crystal & case & functional & remark & length of the hop over the barrier [Å] & largest net move of an atom of the glass in the hop over the barrier [Å] & barrier of that single hop from its shallower side (at coarser settings) [eV] & barrier of that single hop from its deeper side (at coarser settings) [eV] \\
\hline
amorphous SiO2 (low density) & one CO molecule, at one cell's bottleneck, in a ring of 8 Si and 8 O atoms, centred 2.4 Å from the nearest atom of the undisturbed glass, closest contact C to O 2.61 Å & r2SCAN+rVV10 & the glass is a bond-switching model & 4.3 & 0.3 & 0.27 & 0.66 \\
phosphosilicate glass with one P to eight Si (modelled as Si32P4O74) & one Xe atom, at one cell's bottleneck, in a ring of 9 Si, 1 P and 10 O atoms, centred 2.3 Å from the nearest atom of the undisturbed glass, closest contact Xe to O 2.79 Å & r2SCAN+rVV10 & the glass is a bond-switching model & 5.7 & 0.9 & 0.12 & 2.62 \\
non-crystalline SiOCN with 11 atom % H (represented by Si40O40N18C10H14) & one CO2 molecule, at one cell's bottleneck, in a ring of 8 Si, 1 C, 2 N and 5 O atoms, centred 2.17 Å from the nearest atom of the undisturbed glass, closest contact C to H 2.35 Å & r2SCAN+rVV10 & the glass is a bond-switching model; for the intact gas, which may also react with the glass & 2.2 & 0.1 & 0.10 & 0.13 \\
amorphous hydrogenated silicon nitride (SiN:H) with 20 atomic percent hydrogen (simulation cell Si44N62H26) & one Kr atom, at one cell's bottleneck, in a ring of 8 Si and 8 N atoms, centred 1.32 Å from the nearest atom of the undisturbed glass, closest contact Kr to H 2.33 Å & r2SCAN+rVV10 & the glass is a bond-switching model & 4.6 & 0.5 & 2.04 & 3.21 \\
Si32C16O48H32 model of organosilicate glass (SiCOH) in which one bridge in four is CH2 & one Ne atom, at one cell's bottleneck, in a ring of 9 Si, 3 C and 6 O atoms, centred 1 Å from the nearest atom of the undisturbed glass, closest contact Ne to H 2.08 Å & r2SCAN+rVV10 & the glass is a bond-switching model & 7.2 & 0.0 & 0.57 & 0.59 \\
non-crystalline SiBCN with 8 atom % H (represented by Si28B24N54C8H10) & one NH3 molecule, at one cell's bottleneck, in a ring of 6 Si, 3 B, 2 C and 7 N atoms, centred 1.44 Å from the nearest atom of the undisturbed glass, closest contact N to H 1.99 Å & r2SCAN+rVV10 & the glass is a bond-switching model; for the intact gas, which may also react with the glass & 4.1 & 0.8 & 1.11 & 1.91 \\
a-SiO2 (1 OH per 6 Si, Si36O75H6 supercell) & one Kr atom, at one cell's bottleneck, in a ring of 10 Si and 10 O atoms, centred 0.55 Å from the nearest atom of the undisturbed glass, closest contact Kr to H 2.52 Å & r2SCAN+rVV10 & the glass is a bond-switching model & 6.6 & 1.0 & 1.98 & 2.22 \\
HfO2 with an amorphous structure & one He atom, at one cell's bottleneck, in a ring of 4 Hf and 4 O atoms, centred 1.38 Å from the nearest atom of the undisturbed glass, closest contact He to O 1.94 Å & r2SCAN+rVV10 & a learned potential made the glass; bonds of the glass change & 4.5 & 0.1 & 1.46 & 1.87 \\
hydrogenated amorphous carbon (a-C:H, 36 at.% H, C96H54 cell) & one NO molecule, at one cell's bottleneck, centred 1.7 Å from the nearest atom of the undisturbed glass, closest contact N to H 1.81 Å & r2SCAN+rVV10 & the glass is a bond-switching model; the search can miss sites where the gas takes an electron or reacts & 2.6 & 0.7 & 0.10 & 0.58 \\
Zr2Al2O7 with an amorphous structure & one He atom, at one cell's bottleneck, in a ring of 2 Al, 2 Zr and 4 O atoms, centred 1.61 Å from the nearest atom of the undisturbed glass, closest contact He to O 2.04 Å & r2SCAN+rVV10 & a learned potential made the glass; bonds of the glass change & 2.3 & 0.9 & 0.22 & 0.64 \\
hydrogenated amorphous silicon, with 10% H (modelled as H12Si108) & one CH4 molecule, at one cell's bottleneck, in a ring of 16 Si atoms, centred 1.46 Å from the nearest atom of the undisturbed glass, closest contact H to H 1.82 Å & r2SCAN+rVV10 & a learned potential made the glass & 5.7 & 0.4 & 1.66 & 1.93 \\
organosilicate glass (SiCOH) with two methyl groups to three Si (modelled as Si27C18O45H54) & one HF molecule, at one cell's bottleneck, centred 2.19 Å from the nearest atom of the undisturbed glass, closest contact H to H 1.87 Å & r2SCAN+rVV10 & the glass is a bond-switching model; a lower path may be missing & 1.7 & 0.3 & 0.02 & 0.16 \\
amorphous SiOₓ with x = 1.5 (modelled as Si44O66) & one H2 molecule, at one cell's bottleneck, in a ring of 6 Si and 6 O atoms, centred 2.23 Å from the nearest atom of the undisturbed glass, closest contact H to O 2.46 Å & r2SCAN+rVV10 & the glass is a bond-switching model & 4.1 & 0.0 & 0.36 & 0.42 \\
TiO2 with an amorphous structure & one H2 molecule, at one cell's bottleneck, in a ring of 5 Ti and 5 O atoms, centred 1.64 Å from the nearest atom of the undisturbed glass, closest contact H to O 1.85 Å & r2SCAN+rVV10 & a learned potential made the glass; for the intact gas, which may also react with the glass; a lower path may be missing & 2.4 & 0.6 & 0.06 & 0.87 \\
hydrogenated amorphous SiCN with 21 atomic percent hydrogen (simulated as Si46N32C26H28) & one NH3 molecule, at one cell's bottleneck, in a ring of 9 Si, 3 C and 6 N atoms, centred 1.9 Å from the nearest atom of the undisturbed glass, closest contact H to H 1.66 Å & r2SCAN+rVV10 & the glass is a bond-switching model; for the intact gas, which may also react with the glass & 2.5 & 0.7 & 0.76 & 0.79 \\
FSG (SiOF) with 7 at.% F (modeled as Si36F8O68) & one Xe atom, at one cell's bottleneck, centred 2.28 Å from the nearest atom of the undisturbed glass, closest contact Xe to O 3.02 Å & r2SCAN+rVV10 & the glass is a bond-switching model & 4.4 & 0.8 & 0.30 & 0.45 \\